- 3C-carborundum, Ti_{i} defect, q = +4, defect density 1×10²⁰ cm⁻³, RTA at 300 K, without phonon-carrier scattering: HSE06 (partly with r2SCAN force constants) + T-matrix and Boltzmann transport (remark: the same calculation in r2SCAN missed its lab check on dopants that give free carriers; the defect's scattering is probably a little low; may not be converged in the phonon mesh; from a small supercell, whose images affect the defect strongly) phonon frequency (below which 50% of the heat is carried) 2.2 THz, phonon mean free path (below which 50% of the heat is carried) 2300 nm